Simulation summary

When IrP3O9 (P-1, No. 2) is calculated with r2SCAN, the energy above hull is 0.0 meV/atom, the cohesive energy is 5.24 eV/atom, the density is 3.93 g/cm³ and the formation energy with spin-orbit coupling is -1.949 eV/atom.
When FeTe (Cmme) is calculated with r2SCAN+rVV10, the energy above hull is 0.0 meV/atom, the cohesive energy is 3.82 eV/atom, the density is 6.06 g/cm³ and the formation energy with spin-orbit coupling is -0.095 eV/atom. In experiments on FeTe (P4/nmm), the cohesive energy is 650 kJ/mol (heats of formation) and the density is 6.8 g/cm³.